crystal  case  functional  shortest N_ads–Ru_surf bond distance [Å]
(3-aminopropyl)triethoxysilane adsorbed on Ru(0001), with a quarter layer of O in hcp hollows (2×2)  molecular adsorption, coverage 0.57 nm⁻²  vdW-DF2  2.35